First-principles data

Calculations on hexagonal LiZnSb (space group P63mc, #186) with r2SCAN with spin-orbit coupling yield a spin splitting at the valence edge in r2SCAN of 39 meV, a Rashba coefficient of the valence edge in r2SCAN of 0.85 eV Å, a share of the valence edge's spins on one axis in r2SCAN of 50 %, an overall share of the valence edge's spins on one axis in r2SCAN of 50 % and a spin splitting at the conduction edge in r2SCAN of 3 meV.